Relaxed structures from a DFT study of these cases:
- an O vacancy with added H near the interface of HfO2 on Si(001)
- an O vacancy near the interface of HfO2 on Si(001)

They can include metastable forms and reference structures, such as a clean host or a free molecule. Learned potentials proposed many of the starting structures, and made any amorphous part.

A periodic cell (H5Hf39O89Si104, charge +1), relaxed in r2SCAN:
237
Lattice="10.8885 0 0 0 10.8885 0 -0.3885 -0.5417 31.6355" pbc="T T T"
O 1.342 9.364 0.134
O 1.265 4.212 0.169
Si 7.655 8.37 0.368
Si 0.15 10.469 0.387
Si 5.377 10.697 0.412
Si 2.389 3.046 0.567
Si 10.872 5.176 0.599
Si 7.452 3.174 0.715
Si 5.845 4.984 0.707
Si 2.395 8.222 0.66
Si 1.208 1.306 1.683
Si 9.332 9.464 1.689
Si 6.549 1.327 1.824
Si 9.331 4.006 1.902
Si 3.983 4.101 1.903
Si 1.136 6.74 1.927
Si 6.713 6.792 1.892
Si 3.939 9.49 1.856
Si 8.024 -0.026 3.101
Si 2.562 0.011 3.156
Si 10.724 2.593 3.157
Si 2.588 5.441 3.242
Si 5.293 8.121 3.218
Si 10.643 8.142 3.187
Si 5.234 2.658 3.262
Si 8.079 5.462 3.275
Si 9.357 1.29 4.545
Si 1.204 4.014 4.519
Si 1.172 9.515 4.505
Si 6.676 9.511 4.518
Si 3.889 1.313 4.608
Si 6.648 4.058 4.555
Si 3.917 6.797 4.604
Si 9.401 6.795 4.644
Si 5.303 -0.044 5.908
Si 10.715 -0.048 5.916
Si 2.541 2.691 5.94
Si 8.014 2.683 5.902
Si 5.283 5.41 5.933
Si 10.774 5.394 5.923
Si 2.533 8.163 5.909
Si 8.002 8.161 5.932
Si 1.178 1.325 7.278
Si 6.651 1.325 7.284
Si 3.919 4.049 7.302
Si 9.383 4.045 7.261
Si 1.219 6.769 7.301
Si 6.646 6.789 7.277
Si 3.924 9.496 7.264
Si 9.367 9.495 7.308
Si 2.566 -0.027 8.612
Si 10.728 2.696 8.64
Si 8.027 5.423 8.605
Si 5.271 8.13 8.634
Si 8.006 -0.031 8.667
Si 5.29 2.683 8.654
Si 2.576 5.415 8.678
Si 10.727 8.123 8.658
Si 3.901 1.317 10.004
Si 9.379 1.346 10.009
Si 1.197 4.04 10.028
Si 6.675 4.079 9.972
Si 9.369 6.75 10.018
Si 3.953 6.772 10.033
Si 1.23 9.498 9.984
Si 6.617 9.485 10.013
Si -0.112 -0.01 11.335
Si 8.036 2.747 11.342
Si 5.243 -0.041 11.375
Si 2.559 2.673 11.392
Si 5.322 5.394 11.377
Si 10.74 5.406 11.4
Si 2.582 8.148 11.363
Si 7.961 8.085 11.356
Si 6.597 1.424 12.622
Si 9.372 9.491 12.582
Si 3.952 4.03 12.727
Si 1.261 6.767 12.723
Si 1.212 1.321 12.795
Si 9.386 4.055 12.793
Si 6.642 6.725 12.806
Si 3.902 9.48 12.79
Si 8.007 0.045 13.803
Si 10.71 8.147 13.955
Si 5.287 2.69 14.133
Si 2.663 5.411 14.102
Si 5.239 8.079 14.147
Si 2.562 -0.035 14.193
Si -0.104 2.725 14.174
Si 8.018 5.367 14.203
Si 6.708 9.592 15.15
Si 9.258 1.317 15.3
Si 9.497 6.76 15.409
Si 1.141 9.415 15.432
Si 1.333 4.09 15.532
Si 3.981 1.297 15.573
Si 6.618 4.015 15.602
Si 3.942 6.719 15.651
Si 8.146 8.341 16.424
Si 10.348 10.601 16.554
Si 5.582 -0.017 16.749
Si 0.354 5.864 16.735
Si 2 7.617 16.672
Si 7.703 2.289 16.789
Si 2.94 2.961 16.903
Si 5.172 5.189 17.105
O 9.205 9.485 17.209
O 6.66 1.104 17.347
O 7.012 7.635 17.317
O 4.071 3.999 17.602
O 10.6 0.442 18.02
H 8.398 2.841 17.98
O 5.037 9.88 17.968
H 2.176 8.06 18.074
O 2.377 2.343 18.317
O -0.017 5.426 18.25
O 5.771 5.738 18.539
Hf 5.983 8.016 18.985
Hf 9.24 10.25 19.307
Hf 0.99 1.413 19.447
O 7.725 8.998 19.39
O 1.69 10.322 19.538
O 3.927 7.894 19.577
Hf 3.693 10.011 19.698
O 10.582 2.87 19.821
O 8.57 6.161 19.836
O 8.11 0.921 19.89
O 4.339 1.075 19.904
Hf 10.126 4.888 19.998
O 5.975 3.016 20.083
Hf 3.929 3.163 20.183
O 10.115 8.772 20.348
O 2.506 4.569 20.435
Hf 6.831 4.985 20.421
O 5.507 9.753 20.627
O 8.508 3.823 20.736
O 6.507 7.145 20.705
O 10.506 0.399 20.771
Hf 6.257 0.92 20.754
O 2.083 1.97 21.081
O 4.83 5.041 21.06
Hf 3.373 6.63 21.13
Hf 8.366 7.859 21.13
Hf 9.244 2.024 21.407
O 0.414 5.32 21.534
Hf 0.886 9.624 21.476
O 1.581 7.687 21.592
O 2.984 10.082 21.626
O 7.662 9.892 21.875
O 7.337 1.937 22.177
Hf 1.69 3.83 22.242
O 3.933 2.91 22.312
O 4.462 7.666 22.323
O 9.268 6.42 22.364
O 6.876 5.149 22.53
O 5.234 0.525 22.632
O -0.182 2.881 22.593
Hf 3.133 0.888 22.748
Hf 5.723 9.137 22.728
O 3.043 5.398 22.935
Hf 0.298 6.802 23.014
O 10.317 8.8 22.962
O 1.151 -0.129 23.205
Hf 5.033 4.53 23.191
O 7.433 7.945 23.211
O 9.329 0.776 23.331
Hf 8.673 9.807 23.68
Hf 8.049 6.037 23.931
Hf 6.712 1.524 24.048
Hf 0.282 1.54 24.082
O 0.934 5.064 24.069
O 6.16 3.376 24.347
O 1.763 7.698 24.401
O 6.682 10.369 24.395
O 3.29 -0.218 24.496
O 4.967 5.923 24.675
O 4.968 8.618 24.737
O 9.972 6.675 24.818
H 2.669 3.256 24.899
Hf 2.779 5.991 24.985
O 8.628 4.417 25.114
O 3.406 3.823 25.25
Hf 1.667 9.579 25.295
O 5.122 1.39 25.544
O 0.488 2.894 25.561
O 7.984 1.516 25.684
O 7.551 6.937 25.723
O 8.819 9.587 25.677
O 0.703 0.392 25.784
Hf -0.298 4.801 25.763
Hf 4.811 10.304 25.842
Hf 5.588 7.257 26.099
Hf 9.349 7.761 26.537
O 1.453 5.645 26.556
O 3.604 6.936 26.636
Hf 7.718 3.312 26.685
O 0.303 8.675 26.722
Hf 4.334 2.703 26.836
O 3.069 9.585 26.783
O 5.78 4.116 26.891
O 6.21 9.233 27.032
Hf 7.977 -0.121 27.247
O 9.715 3.345 27.243
Hf 0.425 1.805 27.386
O 9.845 5.974 27.449
O 2.417 2.657 27.593
O 9.777 0.46 27.845
O 4.451 0.545 27.916
O 7.029 1.709 27.91
O 6.088 6.745 28.09
Hf 2.252 6.64 28.171
O 8.839 8.857 28.188
O 1.377 0.214 28.545
O 7.765 4.331 28.632
Hf -0.101 9.696 28.685
O 3.556 5.23 28.776
Hf 3.129 9.984 28.799
O 4.81 2.949 28.924
Hf 5.794 4.898 28.873
Hf 9.905 4.598 28.975
O 1.662 8.501 28.986
O 0.327 2.958 29.129
O 6.969 -0.42 29.164
O 1.027 5.382 29.203
Hf 6.416 8.489 29.167
O 4.436 8.559 29.227
Hf 2.255 3.659 29.343
Hf 5.714 1.169 29.359
O 7.521 7.355 30.473
O 10.176 10.209 30.503
O 4.454 -0.016 30.637
O 2.717 2.324 30.751
O 5.426 4.942 30.8
H 7.261 2.29 30.855
O 9.688 5.056 30.893
H 2.651 7.008 31.126
O 6.114 9.018 31.545

A periodic cell (H5Hf39O89Si104, charge +1), relaxed in r2SCAN:
237
Lattice="10.8885 0 0 0 10.8885 0 -0.3885 -0.5417 31.6355" pbc="T T T"
O 1.332 9.349 0.147
O 1.229 4.139 0.244
Si 7.642 8.359 0.374
Si 0.165 10.481 0.418
Si 5.353 10.677 0.428
Si 2.437 3.06 0.528
Si 0.016 5.178 0.626
Si 7.455 3.155 0.722
Si 5.853 4.957 0.715
Si 2.388 8.214 0.683
Si 1.255 1.309 1.677
Si 9.326 9.464 1.687
Si 6.539 1.314 1.824
Si 9.324 4.017 1.892
Si 3.991 4.1 1.917
Si 6.704 6.78 1.892
Si 3.928 9.48 1.885
Si 1.147 6.734 1.964
Si 8.014 -0.036 3.105
Si 10.738 2.599 3.134
Si 2.558 0.005 3.178
Si 5.29 8.107 3.228
Si 10.629 8.137 3.195
Si 5.227 2.643 3.27
Si 2.597 5.431 3.266
Si 8.068 5.453 3.28
Si 9.361 1.295 4.529
Si 1.199 4.006 4.527
Si 1.159 9.51 4.516
Si 6.67 9.503 4.527
Si 3.883 1.306 4.625
Si 6.64 4.047 4.562
Si 3.918 6.79 4.623
Si 9.388 6.789 4.651
Si 5.296 -0.053 5.92
Si 10.701 -0.048 5.918
Si 8.012 2.675 5.902
Si 5.278 5.399 5.947
Si 10.764 5.388 5.927
Si 2.522 8.157 5.918
Si 7.991 8.154 5.943
Si 2.53 2.684 5.951
Si 1.164 1.32 7.287
Si 6.645 1.32 7.288
Si 3.906 4.043 7.313
Si 9.371 4.04 7.266
Si 1.206 6.764 7.308
Si 6.636 6.782 7.289
Si 3.911 9.491 7.274
Si 9.354 9.493 7.314
Si 2.55 -0.033 8.62
Si 10.712 2.691 8.649
Si 8.015 5.415 8.614
Si 5.255 8.123 8.644
Si 7.991 -0.037 8.677
Si 5.278 2.675 8.66
Si 2.56 5.409 8.688
Si 10.712 8.119 8.663
Si 3.884 1.312 10.01
Si 9.361 1.343 10.018
Si 1.179 4.036 10.038
Si 6.658 4.073 9.98
Si 9.352 6.746 10.025
Si 3.934 6.768 10.043
Si 1.211 9.493 9.992
Si 6.598 9.481 10.022
Si -0.132 -0.015 11.343
Si 5.221 -0.046 11.385
Si 2.541 2.668 11.399
Si 8.014 2.74 11.352
Si 5.302 5.388 11.384
Si 10.719 5.402 11.41
Si 2.56 8.143 11.373
Si 7.941 8.079 11.363
Si 6.572 1.42 12.634
Si 9.348 9.488 12.589
Si 3.931 4.025 12.734
Si 1.237 6.764 12.734
Si 1.192 1.316 12.802
Si 9.362 4.052 12.801
Si 6.618 6.721 12.813
Si 3.876 9.478 12.8
Si 7.978 0.036 13.814
Si 10.683 8.146 13.964
Si 5.261 2.687 14.147
Si 2.64 5.405 14.108
Si 2.536 -0.037 14.208
Si -0.128 2.718 14.178
Si 7.99 5.363 14.212
Si 5.212 8.074 14.153
Si 6.673 9.588 15.163
Si 9.232 1.313 15.304
Si 9.462 6.763 15.413
Si 1.109 9.414 15.446
Si 1.306 4.085 15.535
Si 3.953 1.297 15.589
Si 6.588 4.016 15.618
Si 3.913 6.717 15.656
Si 8.106 8.336 16.439
Si 10.309 10.596 16.568
Si 0.323 5.862 16.724
Si 1.971 7.612 16.676
Si 5.552 -0.018 16.766
Si 7.679 2.287 16.793
Si 2.907 2.962 16.918
Si 5.137 5.194 17.119
O 9.16 9.484 17.222
O 6.977 7.635 17.34
O 6.64 1.099 17.352
O 4.032 4.007 17.612
O 10.553 0.44 18.033
H 8.38 2.831 17.985
O 5.005 9.891 17.992
H 2.143 8.043 18.082
O -0.053 5.421 18.237
O 2.344 2.348 18.336
O 5.725 5.747 18.555
Hf 5.948 8.001 19.015
Hf 9.178 10.253 19.315
O 7.667 9 19.422
Hf 0.95 1.407 19.456
O 1.649 10.313 19.549
O 3.891 7.911 19.584
Hf 3.659 10.023 19.717
O 10.549 2.859 19.828
O 8.046 0.922 19.927
O 8.541 6.167 19.872
O 4.284 1.087 19.955
Hf 10.08 4.878 19.974
O 5.909 3.012 20.126
Hf 3.865 3.176 20.212
O 10.066 8.768 20.32
O 2.431 4.584 20.47
Hf 6.787 4.967 20.452
O 8.46 3.789 20.661
O 6.469 7.133 20.748
O 5.448 9.768 20.666
O 10.455 0.397 20.777
Hf 6.202 0.931 20.816
O 2.014 1.976 21.1
O 4.766 5.058 21.072
Hf 3.317 6.655 21.134
Hf 8.328 7.86 21.168
Hf 9.187 2.029 21.399
O 0.312 5.314 21.548
Hf 0.831 9.61 21.459
O 1.501 7.676 21.571
O 2.922 10.096 21.651
O 7.583 9.91 21.902
O 7.297 1.964 22.242
O 3.83 2.942 22.331
Hf 1.637 3.847 22.271
O 4.393 7.701 22.34
O 9.122 6.388 22.443
O 6.859 4.948 22.516
O -0.246 2.884 22.619
O 5.18 0.549 22.683
Hf 3.081 0.901 22.769
Hf 5.661 9.159 22.764
O 3.017 5.501 22.937
O 10.198 8.784 22.88
Hf 0.155 6.815 22.992
O 1.079 -0.155 23.227
Hf 4.955 4.572 23.216
O 9.274 0.74 23.32
O 7.38 7.976 23.254
Hf 8.596 9.771 23.71
Hf 0.187 1.472 24.04
Hf 7.816 6.018 24.008
Hf 6.711 1.507 24.12
O 0.885 5.117 24.061
O 5.833 3.249 24.44
O 1.65 7.812 24.352
O 6.658 10.38 24.426
O 5.678 6.01 24.527
O 3.262 -0.145 24.559
O 4.93 8.629 24.774
O 9.963 6.719 24.858
Hf 2.659 6.1 24.951
H 1.575 3.086 25.085
O 3.545 4.242 25.109
O 8.604 4.435 25.184
Hf 1.64 9.617 25.32
O 0.67 3.002 25.497
O 5.181 1.333 25.703
O 8.029 1.544 25.718
O 8.837 9.635 25.712
O 0.696 0.485 25.778
Hf 10.565 4.925 25.768
O 7.667 7.039 25.836
Hf 4.75 10.291 25.943
Hf 5.703 7.298 26.106
Hf 4.475 3.063 26.385
O 1.45 5.786 26.548
O 3.72 6.858 26.514
Hf 9.404 7.811 26.582
O 0.323 8.788 26.735
Hf 7.901 3.283 26.836
O 3.022 9.508 26.822
O 6.055 4.211 26.881
O 6.231 9.207 27.062
O 9.935 3.375 27.207
Hf 8.033 -0.127 27.327
Hf 0.588 1.795 27.436
O 2.588 2.675 27.374
O 9.921 6.015 27.505
O 9.848 0.516 27.879
O 4.505 0.289 27.995
O 7.137 1.698 28.007
O 6.182 6.735 28.114
Hf 2.449 6.712 28.168
O 8.907 8.92 28.235
O 1.45 0.237 28.579
O 4.821 2.962 28.743
O 7.958 4.288 28.717
O 3.776 5.28 28.669
Hf -0.076 9.727 28.731
Hf 5.957 4.887 28.883
Hf 3.136 9.934 28.888
Hf 10.164 4.62 29
O 1.629 8.481 29.015
O 0.578 2.98 29.108
O 6.95 -0.451 29.2
Hf 2.59 3.635 29.163
O 1.288 5.366 29.151
O 4.325 8.348 29.176
Hf 6.339 8.473 29.202
Hf 5.676 1.165 29.289
O 7.488 7.34 30.474
O 10.209 10.27 30.539
O 4.408 -0.1 30.625
O 2.832 2.419 30.731
O 5.439 4.849 30.785
H 7.25 2.282 30.865
O 9.847 5.131 30.872
H 2.651 6.999 31.156
O 6.067 8.979 31.542

A periodic cell (H5Hf39O89Si104, charge +1), relaxed in r2SCAN:
237
Lattice="10.8885 0 0 0 10.8885 0 -0.3885 -0.5417 31.6355" pbc="T T T"
O 1.323 9.348 0.148
O 1.211 4.145 0.245
Si 7.638 8.368 0.37
Si 0.163 10.488 0.403
Si 5.351 10.692 0.421
Si 2.421 3.067 0.531
Si 0 5.182 0.642
Si 7.449 3.166 0.723
Si 5.84 4.965 0.718
Si 2.384 8.217 0.679
Si 1.246 1.312 1.675
Si 9.324 9.472 1.679
Si 6.535 1.323 1.825
Si 9.314 4.016 1.905
Si 3.981 4.103 1.919
Si 6.701 6.787 1.891
Si 3.925 9.488 1.876
Si 1.145 6.739 1.966
Si 8.011 -0.031 3.101
Si 10.732 2.598 3.138
Si 2.554 0.009 3.174
Si 5.285 8.114 3.224
Si 10.626 8.145 3.191
Si 5.221 2.647 3.271
Si 2.592 5.435 3.269
Si 8.06 5.459 3.284
Si 9.356 1.294 4.531
Si 1.195 4.008 4.527
Si 1.156 9.513 4.513
Si 6.667 9.507 4.524
Si 3.879 1.308 4.624
Si 6.634 4.051 4.563
Si 3.916 6.795 4.621
Si 9.386 6.794 4.648
Si 5.293 -0.051 5.917
Si 10.699 -0.047 5.918
Si 8.008 2.678 5.901
Si 5.274 5.403 5.947
Si 10.761 5.391 5.925
Si 2.519 8.16 5.916
Si 7.989 8.157 5.941
Si 2.528 2.686 5.95
Si 1.163 1.321 7.286
Si 6.643 1.321 7.287
Si 3.904 4.044 7.311
Si 9.37 4.041 7.264
Si 1.205 6.764 7.306
Si 6.635 6.784 7.287
Si 3.91 9.492 7.272
Si 9.352 9.493 7.312
Si 2.549 -0.033 8.618
Si 10.711 2.691 8.646
Si 8.014 5.416 8.612
Si 5.254 8.124 8.642
Si 7.99 -0.037 8.674
Si 5.277 2.676 8.658
Si 2.558 5.41 8.686
Si 10.711 8.119 8.662
Si 3.885 1.312 10.009
Si 9.362 1.341 10.016
Si 1.179 4.034 10.035
Si 6.659 4.072 9.977
Si 9.353 6.745 10.023
Si 3.935 6.767 10.04
Si 1.212 9.491 9.99
Si 6.599 9.48 10.02
Si -0.131 -0.018 11.341
Si 8.015 2.738 11.35
Si 5.222 -0.048 11.382
Si 2.541 2.666 11.397
Si 5.304 5.386 11.381
Si 10.72 5.399 11.407
Si 2.561 8.141 11.37
Si 7.942 8.077 11.361
Si 6.574 1.417 12.631
Si 9.351 9.483 12.588
Si 3.934 4.022 12.732
Si 1.24 6.76 12.73
Si 1.193 1.313 12.799
Si 9.364 4.047 12.798
Si 6.621 6.718 12.811
Si 3.879 9.475 12.797
Si 7.981 0.033 13.811
Si 10.686 8.137 13.961
Si 5.263 2.683 14.144
Si 2.644 5.403 14.105
Si 2.539 -0.041 14.203
Si -0.126 2.715 14.175
Si 7.992 5.357 14.209
Si 5.214 8.07 14.151
Si 6.678 9.582 15.159
Si 9.235 1.309 15.302
Si 9.469 6.749 15.413
Si 1.115 9.406 15.438
Si 1.312 4.08 15.53
Si 3.956 1.291 15.586
Si 6.591 4.011 15.615
Si 3.917 6.712 15.657
Si 8.111 8.323 16.428
Si 10.318 10.59 16.557
Si 0.332 5.851 16.728
Si 1.974 7.607 16.675
Si 5.556 -0.024 16.761
Si 7.681 2.281 16.79
Si 2.913 2.957 16.915
Si 5.143 5.187 17.121
O 9.172 9.469 17.212
O 6.639 1.096 17.348
O 6.985 7.626 17.338
O 4.037 4 17.617
O 10.564 0.424 18.026
H 8.378 2.829 17.984
O 5.011 9.886 17.989
H 2.144 8.044 18.079
O -0.03 5.394 18.242
O 2.345 2.345 18.332
O 5.734 5.738 18.557
Hf 5.961 7.981 19.016
Hf 9.205 10.203 19.294
O 7.688 8.973 19.422
Hf 0.97 1.39 19.454
O 1.655 10.3 19.54
O 3.9 7.891 19.576
Hf 3.66 9.996 19.702
O 10.529 2.81 19.831
O 8.045 0.886 19.894
O 8.57 6.133 19.886
O 4.269 1.071 19.965
Hf 10.107 4.842 19.978
O 5.918 2.993 20.122
Hf 3.882 3.171 20.215
O 10.089 8.735 20.308
O 2.46 4.585 20.492
Hf 6.807 4.949 20.466
O 8.482 3.763 20.697
O 6.495 7.113 20.741
O 5.457 9.742 20.65
O 10.463 0.364 20.772
Hf 6.181 0.884 20.808
O 1.997 1.986 21.102
O 4.791 5.045 21.084
Hf 3.341 6.648 21.138
Hf 8.353 7.837 21.176
Hf 9.129 1.93 21.318
Hf 0.848 9.588 21.471
O 0.327 5.263 21.569
O 1.514 7.651 21.569
O 2.931 10.07 21.634
O 7.598 9.931 21.892
O 7.294 1.925 22.214
O 3.831 2.941 22.349
Hf 1.741 3.869 22.335
O 4.423 7.691 22.337
O 9.146 6.36 22.45
O 6.894 4.963 22.517
O 5.182 0.53 22.663
O 10.543 3.019 22.681
Hf 3.07 0.877 22.757
Hf 5.682 9.153 22.778
H 10.056 3.819 22.93
O 3.036 5.498 22.948
O 10.202 8.766 22.864
Hf 0.175 6.801 23.007
O 1.109 -0.197 23.241
Hf 4.999 4.584 23.24
O 7.415 7.989 23.239
O 9.335 0.777 23.292
Hf 8.628 9.805 23.696
Hf 7.838 6.04 24.036
Hf 0.247 1.477 24.129
Hf 6.712 1.515 24.114
O 0.884 5.074 24.061
O 1.661 7.768 24.343
O 5.92 3.279 24.417
O 6.678 10.382 24.418
O 3.289 -0.162 24.534
O 5.715 6.031 24.526
O 4.948 8.635 24.769
O 9.973 6.69 24.857
Hf 2.649 6.053 24.984
O 3.618 4.251 25.083
O 8.606 4.428 25.169
Hf 1.679 9.586 25.302
O 0.428 2.922 25.504
O 5.149 1.362 25.652
O 8.011 1.546 25.71
O 8.869 9.641 25.687
O 0.759 0.438 25.785
Hf -0.316 4.848 25.794
O 7.673 7.062 25.847
Hf 4.77 10.305 25.935
Hf 5.701 7.305 26.117
Hf 4.426 3.052 26.415
O 3.704 6.863 26.511
O 1.446 5.738 26.569
Hf 9.436 7.803 26.574
O 0.361 8.762 26.723
Hf 7.853 3.298 26.837
O 3.056 9.51 26.809
O 6.006 4.22 26.885
O 6.235 9.217 27.054
Hf 8.043 -0.124 27.311
O 9.847 3.41 27.303
Hf 0.543 1.866 27.36
O 2.563 2.722 27.366
O 9.916 6.022 27.516
O 9.85 0.54 27.84
O 4.515 0.321 27.97
O 7.131 1.705 27.994
O 6.159 6.751 28.115
Hf 2.419 6.722 28.178
O 8.929 8.944 28.207
O 1.461 0.261 28.544
O 7.893 4.317 28.731
O 3.74 5.297 28.68
Hf -0.055 9.768 28.705
O 4.8 2.968 28.754
Hf 5.92 4.902 28.89
Hf 3.134 9.967 28.865
Hf 10.133 4.65 29.023
O 1.637 8.509 29.014
O 0.566 3.009 29.084
O 6.955 -0.44 29.19
Hf 2.55 3.65 29.175
O 1.256 5.402 29.187
O 4.329 8.384 29.186
Hf 6.334 8.49 29.201
Hf 5.681 1.179 29.286
O 7.482 7.352 30.47
O 10.225 10.283 30.52
O 4.418 -0.073 30.618
O 2.81 2.426 30.733
O 5.402 4.865 30.793
H 7.251 2.29 30.868
O 9.804 5.137 30.904
H 2.649 7.003 31.153
O 6.067 8.994 31.542

A periodic cell (H5Hf39O89Si104, charge +1), relaxed in r2SCAN:
237
Lattice="10.8885 0 0 0 10.8885 0 -0.3885 -0.5417 31.6355" pbc="T T T"
O 1.309 9.356 0.141
O 1.196 4.132 0.251
Si 7.638 8.366 0.401
Si 0.153 10.497 0.428
Si 5.341 10.679 0.429
Si 2.407 3.059 0.546
Si 10.872 5.172 0.633
Si 7.442 3.165 0.734
Si 5.836 4.966 0.729
Si 2.369 8.223 0.681
Si 1.238 1.314 1.701
Si 9.317 9.48 1.702
Si 6.524 1.321 1.828
Si 9.305 4.019 1.917
Si 3.97 4.107 1.923
Si 6.692 6.786 1.909
Si 3.91 9.488 1.885
Si 1.127 6.739 1.957
Si 8.002 -0.021 3.114
Si 2.55 0.011 3.19
Si 10.723 2.605 3.154
Si 5.275 8.119 3.235
Si 10.623 8.146 3.2
Si 5.213 2.652 3.275
Si 2.58 5.444 3.267
Si 8.055 5.462 3.298
Si 9.347 1.303 4.544
Si 1.189 4.019 4.535
Si 1.151 9.517 4.525
Si 6.658 9.514 4.533
Si 3.875 1.317 4.633
Si 6.626 4.055 4.572
Si 3.904 6.801 4.627
Si 9.38 6.802 4.659
Si 5.29 -0.04 5.927
Si 10.693 -0.038 5.926
Si 8.002 2.688 5.912
Si 10.758 5.402 5.935
Si 2.515 8.168 5.927
Si 7.984 8.168 5.948
Si 2.524 2.698 5.957
Si 5.267 5.412 5.952
Si 1.158 1.333 7.291
Si 6.639 1.332 7.297
Si 3.9 4.056 7.32
Si 9.365 4.054 7.272
Si 1.201 6.776 7.316
Si 6.629 6.796 7.292
Si 3.906 9.504 7.279
Si 9.347 9.505 7.321
Si 2.547 -0.017 8.624
Si 8.011 5.432 8.618
Si 5.252 8.139 8.648
Si 7.989 -0.022 8.683
Si 5.275 2.691 8.666
Si 10.71 2.706 8.653
Si 2.557 5.424 8.695
Si 10.709 8.134 8.669
Si 3.882 1.328 10.014
Si 9.361 1.358 10.022
Si 1.177 4.05 10.042
Si 6.657 4.09 9.984
Si 3.933 6.784 10.047
Si 9.351 6.761 10.03
Si 1.211 9.509 9.995
Si 6.597 9.496 10.028
Si -0.129 0.002 11.345
Si 5.221 -0.028 11.388
Si 2.543 2.686 11.404
Si 8.017 2.76 11.355
Si 5.304 5.406 11.387
Si 10.721 5.419 11.413
Si 7.942 8.095 11.367
Si 2.562 8.162 11.375
Si 6.574 1.441 12.633
Si 9.355 9.503 12.589
Si 3.934 4.045 12.738
Si 1.241 6.781 12.735
Si 1.195 1.334 12.805
Si 9.366 4.069 12.805
Si 6.621 6.738 12.817
Si 3.879 9.496 12.803
Si 7.985 0.057 13.804
Si 10.689 8.162 13.966
Si 5.27 2.712 14.149
Si 2.648 5.429 14.111
Si 2.542 -0.016 14.21
Si -0.12 2.739 14.181
Si 7.996 5.382 14.215
Si 5.216 8.093 14.155
Si 6.686 9.606 15.152
Si 9.236 1.332 15.296
Si 9.47 6.778 15.418
Si 1.118 9.43 15.445
Si 1.315 4.111 15.538
Si 3.964 1.321 15.587
Si 6.598 4.039 15.625
Si 3.922 6.738 15.665
Si 8.112 8.352 16.436
Si 10.312 -0.278 16.551
Si 0.329 5.881 16.737
Si 1.978 7.631 16.682
Si 5.571 0.003 16.75
Si 7.692 2.307 16.793
Si 2.927 2.995 16.911
Si 5.159 5.226 17.135
O 9.168 9.502 17.213
O 6.977 7.656 17.335
O 6.649 1.121 17.351
O 4.053 4.032 17.634
O 10.558 0.462 18.011
H 8.397 2.847 17.983
O 5.029 9.905 17.971
H 2.157 8.065 18.087
O -0.047 5.439 18.248
O 2.361 2.389 18.33
O 5.744 5.776 18.574
Hf 5.984 8.024 19.033
Hf 9.2 10.263 19.311
Hf 0.95 1.427 19.414
O 7.717 8.988 19.413
O 1.678 10.347 19.5
O 3.923 7.931 19.59
Hf 3.683 10.037 19.674
O 10.553 2.872 19.802
O 8.065 0.931 19.913
O 8.537 6.171 19.866
O 4.283 1.118 19.954
Hf 10.089 4.884 19.987
O 5.924 3.046 20.099
Hf 3.877 3.232 20.156
O 10.104 8.777 20.317
O 2.462 4.63 20.473
Hf 6.815 4.99 20.471
O 5.51 9.801 20.618
O 10.475 0.411 20.747
O 8.477 3.794 20.686
Hf 6.215 0.984 20.767
O 6.492 7.187 20.803
O 2.045 2.005 21.05
O 4.796 5.101 21.084
Hf 3.341 6.695 21.154
Hf 8.386 7.872 21.181
Hf 9.223 2.028 21.416
Hf 0.864 9.631 21.438
O 0.343 5.331 21.54
O 1.528 7.686 21.59
O 2.956 10.08 21.582
O 7.68 9.882 21.89
O 7.314 1.952 22.23
O 3.855 2.972 22.29
Hf 1.677 3.886 22.287
O 9.153 6.379 22.427
O 4.374 7.798 22.368
O 6.886 4.943 22.527
O 5.198 0.551 22.625
Hf 3.086 0.962 22.599
O -0.193 2.9 22.571
Hf 5.78 9.143 22.706
O 10.247 8.796 22.905
O 3.051 5.528 22.952
Hf 0.174 6.812 23.004
O 1.139 -0.076 23.103
Hf 4.981 4.571 23.227
O 9.328 0.776 23.347
O 7.448 7.974 23.278
H 3.381 9.517 23.745
Hf 8.669 9.81 23.729
Hf 0.3 1.548 24.039
Hf 7.855 6.015 24.017
Hf 6.637 1.484 24.067
O 0.891 5.088 24.053
O 3.328 10.327 24.29
O 1.66 7.774 24.366
O 6.651 10.346 24.391
O 5.858 3.236 24.457
O 5.721 5.976 24.535
O 5.012 8.539 24.802
O 9.957 6.676 24.86
Hf 2.628 6.033 24.983
O 3.592 4.241 25.08
O 8.578 4.401 25.189
Hf 1.571 9.501 25.446
O 4.878 1.255 25.467
O 0.47 2.914 25.508
O 0.803 0.423 25.734
O 7.868 1.475 25.739
O 8.862 9.592 25.722
Hf 10.555 4.806 25.76
O 7.664 6.988 25.87
Hf 4.846 10.198 25.935
Hf 5.693 7.203 26.136
Hf 4.391 2.992 26.344
O 3.675 6.845 26.532
O 1.42 5.706 26.571
Hf 9.377 7.735 26.612
Hf 7.83 3.26 26.823
O 0.339 8.685 26.791
O 3.063 9.533 26.784
O 5.964 4.15 26.894
O 6.267 9.177 27.065
Hf 8.044 -0.158 27.346
Hf 0.548 1.828 27.333
O 9.829 3.34 27.282
O 2.57 2.67 27.358
O 9.901 5.96 27.515
O 9.872 0.479 27.826
O 4.563 0.276 27.957
O 7.151 1.675 28.043
O 6.164 6.702 28.147
Hf 2.387 6.662 28.189
O 8.929 8.894 28.248
O 1.465 0.213 28.538
O 7.88 4.276 28.717
O 3.725 5.256 28.693
O 4.785 2.919 28.804
Hf -0.056 9.736 28.761
Hf 5.9 4.843 28.897
Hf 3.16 9.95 28.876
Hf 10.116 4.58 29.009
O 1.662 8.481 29.018
O 0.564 2.952 29.065
O 6.969 -0.481 29.215
Hf 2.55 3.594 29.172
O 1.238 5.341 29.193
O 4.357 8.381 29.189
Hf 6.359 8.45 29.224
Hf 5.689 1.15 29.302
O 7.507 7.346 30.509
O 10.21 10.308 30.548
O 4.404 -0.093 30.621
O 2.787 2.392 30.748
O 5.409 4.866 30.804
H 7.253 2.294 30.88
O 9.786 5.093 30.886
H 2.638 7.012 31.155
O 6.059 8.979 31.559
